LAK ΔSCF on r2SCAN geometries predicts that an O atom (of a hydroxyl; neighbours Ga at 1.88 Å (which has 4 O), In at 2.14 Å (5 O); H at 1.002 Å; 1.0 Å from the defect) at interstitial H (charge -1; as a hydroxyl; nearest metals Ga at 2.4 Å, Zn at 2.7 Å, In at 2.7 Å, In at 2.9 Å and Ga at 2.9 Å) in InGaZnO4 (amorphous, low density, 4.75 g/cm³) (remark: a learned potential made the glass; it may ionize in a larger cell; metals trap two of the electrons, and in HSE06 such forms are almost never as stable as charge +1; without the cell's charged background, about 0.2 eV higher per unit of positive charge) has a XPS chemical shift ΔE_b of the O 1s level relative to its mean in the defect-free film of 0.76 eV.

transition-state theory on rev-vdW-DF2//r2SCAN+rVV10 gives the reaction AlMe2(OiPr) → AlMe(OiPr)* + Me* (AlMe2(OiPr) = isopropoxodimethylaluminium) at a full inhibitor layer of acetic acid (bound by AcOH → C2H3O2* + ½ H2; 7.4 per nm²) on bare W(110) slab (in-plane cell area 1.48 nm², pressure of the gas 10 Pa) (remark: not checked against measurements; from a constrained structure, not a true saddle; the inhibitors move aside, over an unknown barrier; with estimated vibrations) a log10 of the first-order rate constant for reaction of the adsorbed species, in s⁻¹, at 250 °C of -54.1.

r2SCAN on r2SCAN+rVV10 geometries predicts that an unsupported 5-cation-layer ZrO2 (100) slab cleaved from the antipolar Pbca phase (indexed with a = 10.1 Å, b = 5.3 Å, c = 5.1 Å, no adsorbates) (remark: not checked against measurements) has an energy of the parent bulk crystal relative to the bulk monoclinic (P21/c) phase of 39.8 meV per cation.

transition-state theory with Eckart tunneling on PW6B95-D3(BJ)//ωB97X-D3(BJ) predicts that the bimolecular gas-phase exchange NbF5 + Si2H6 → NbHF4 + SiH3SiH2F (remark: not checked against measurements) has a log₁₀ of the rate coefficient in cm³ molecule⁻¹ s⁻¹ at 100 °C in the high-pressure limit of -23.8, a log₁₀ of the rate coefficient in cm³ molecule⁻¹ s⁻¹ at 200 °C in the high-pressure limit of -21.7, a log₁₀ of the rate coefficient in cm³ molecule⁻¹ s⁻¹ at 300 °C in the high-pressure limit of -20.4 and a log₁₀ of the rate coefficient in cm³ molecule⁻¹ s⁻¹ at 400 °C in the high-pressure limit of -19.4.